Computed values

Within HISS, Co3PtMn4 intermetallic in Im-3m, no. 229 is found to have a density of states within about 0.2 eV of the Fermi level of 0.625 states/eV per atom, a spin polarisation near the Fermi level of -55.79 % and a largest spin moment on one atom of 4.237 μB.

HfTi2Cu3 in P-3m1 (on the lattice of HfTi2Zn3) was studied in MS-B86bl, where its density of states within about 0.2 eV of the Fermi level equals 0.663 states/eV per atom, its spin polarisation near the Fermi level equals 7.78 % and its largest spin moment on one atom equals 0.879 μB.

Pd3Cu5 in Cmmm (+1.6% uniaxial strain along [001]) was studied in r²SCAN, where its density of states within about 0.2 eV of the Fermi level equals 0.362 states/eV per atom, its energy relative to the unstrained cell equals 0.548 meV/atom and its uniaxial stress, positive in tension equals 0.863 GPa.

Within r2SCAN+SOC, SrCuIn3 intermetallic in I4mm, no. 107 is found to have a density of states within about 0.2 eV of the Fermi level of 0.357 states/eV per atom.

Within r2SCAN-L, the hafnium gallium sulfide HfGaS in P4/nmm, no. 129 is found to have a density of states within about 0.2 eV of the Fermi level of 0.365 states/eV per atom.

CuAu2In intermetallic in P4/mmm, no. 123 was studied in LDA, where its density of states within about 0.2 eV of the Fermi level equals 0.289 states/eV per atom and its mean Fermi velocity equals 11.79 10⁵ m/s.

Within LDA, AsMoPTa in Imm2, no. 44 is found to have a density of states within about 0.2 eV of the Fermi level of 0.380 states/eV per atom and a mean Fermi velocity of 4.826 10⁵ m/s.

AlBNP in Pmm2, no. 25 (uniaxial strain ε = +1.2% along [001]) was studied in HISS, where its density of states within about 0.2 eV of the Fermi level equals 0.140 states/eV per atom.

the titanium hafnium carbide Ti4HfC4 in I4/m, no. 87 was studied in LDA, where its density of states within about 0.2 eV of the Fermi level equals 0.289 states/eV per atom.

Mo3Ru4Al intermetallic in Cmmm, no. 65 was studied in HSE06, where its density of states within about 0.2 eV of the Fermi level equals 0.440 states/eV per atom.

Within HISS+SOC, InGaAsSb in P4mm (+1.5% biaxial strain in the (001) plane, other dimensions held) is found to have a density of states within about 0.2 eV of the Fermi level of 0.293 states/eV per atom, a mean Fermi velocity of 9.345 10⁵ m/s, an energy relative to the unstrained cell of 4.376 meV/atom and a mean in-plane stress, positive in tension of 1.777 GPa.

Within AM05, MgYAu2Cd2 intermetallic in P-3m1, no. 164 is found to have a density of states within about 0.2 eV of the Fermi level of 0.489 states/eV per atom.